First-principles data

Compound, Symmetry, Case, measured, Method, Remark, ΔHf [eV/atom]
rhombohedral NiPt₃Se₄, R3m, -, -, DFT (PBE), doubtful: it includes the strain energy of another functional's geometry, -0.1
2H-silicon carbide, P6₃mc, from an initial WZ structure, SiC (phase not stated): formation enthalpy = -65.3 kJ/mol (298 K), PET-OMAD-S+D3(BJ) (machine-learned potential), -, -0.3